Calculated properties

Ag1 Au1 In2 Zr8 (space group C2/m) was studied in MACE-MPA-0 (machine-learned potential), where its G_H equals 32.76 GPa, its E_Hill equals 88.31 GPa, its Γ-point frequency of the computational cell's topmost phonon branch equals 171.0 cm⁻¹, its ΔH_mix relative to Zr4AgIn (Cmmm) and Zr4AuIn (Cmmm) equals 1.011 meV atom⁻¹, its Poisson's ratio (Hill) equals 0.348 and its polycrystalline longitudinal sound velocity equals 4.194 km/s.

Within WC, Na2ZnSiS2Se2 (space group Fmm2) (+2.4% biaxial strain in the (010) plane) is found to have a strain energy E_s of 7.544 meV atom⁻¹ and a mean biaxial stress (tension positive) of 2.053 GPa.

Within HSE06, Al5 Ta3 (space group Fmm2) is found to have a volume per atom of 16.7 Å3/atom.

Within PET-OMAD-S (machine-learned potential), Sc2WB6 (space group P6/mmm) (remark: without LO-TO splitting) is found to have a maximum zone-center phonon frequency (no LO-TO splitting) of 880 cm⁻¹.

Pt1 Zn5 (space group P2/m) was studied in rev-vdW-DF2, where its DOS near E_F (about ±0.4 eV) equals 0.254 states/eV per atom.

Within HSE06, ordered In0.5Al0.5P0.5As0.5 (space group Cc) is found to have a unit-cell edge length a of 8.186 Å, a lattice parameter b of 8.186 Å, a c lattice constant of 7.047 Å, a mass density of 4.263 g/cc, a mean nearest-neighbour (NN) spacing of 2.443 Å and an angle between the a and c axes of the conventional cell of 125.2 deg.

Na2 S4 Si1 Zn1 (space group I-4) was studied in DD-r²SCANH, where its calculated E_gap equals 5.43 eV.

Within optB88-vdW, La3 Mg1 Y2 (space group P4/mmm) (uniaxially strained by -1.5% along [110]) is found to have a DOS near E_F (about ±0.2 eV) of 1.478 states/eV per atom, a strain energy E_s of 0.588 meV atom⁻¹ and a uniaxial stress (+ tensile, − compressive) of -0.360 GPa.

In4Al2PSb5 (space group P3m1) (-1.5% biaxial strain in the (0001) plane) was studied in PBEsol, where its min. optical phonon freq. at Γ (imag. as negative) equals 22.80 cm⁻¹.

Within MACE-MPA-0 (machine-learned potential), Sn2 Zr1 (space group Cmcm) is found to have a volume per atom of 23.1 Å3/atom.

Within PET-OMAD-S (machine-learned potential), F1 Na3 Te1 (space group Pm-3m) (uniaxially strained by +2.4% along [111]) is found to have a volume per atom of 20.7 Å3/atom.

Within TM, Al4 As2 N1 P1 (space group P-42m) (ε_biax = -1% in the (001) plane) is found to have a DOS near E_F (about ±0.2 eV) of 0.033 states/eV per atom, a strain energy E_s of 1.697 meV atom⁻¹ and a mean biaxial stress (tension positive) of -1.459 GPa.

Within EAM (force field), Fe3 Ni2 (space group I4/mmm) is found to have a volume per atom of 11.4 Å3/atom.

Ca1 O16 W4 Zn3 (space group P2) was studied in PBEsol (remark: doubtful: two programs disagree under PBEsol), where its harmonic mean of the directional hole effective masses equals 2.619 m0.

Co1 Pd7 (space group I4/mmm) was studied in r²SCAN, where its volume per atom equals 14.6 Å3/atom.

Within PBEsol, Cr2 O6 Pb1 (space group P-31m) is found to have a volume per atom of 12.1 Å3/atom.